DFT results

FeGeSi30 (P1) by r2SCAN+rVV10 => mean atomic volume 19.9 A^3/atom
Y4RhSe3 (yttrium rhodium selenide) (Cmmm, no. 65) by DFT (r2SCAN) => magnetization M 0.00 μ_B/atom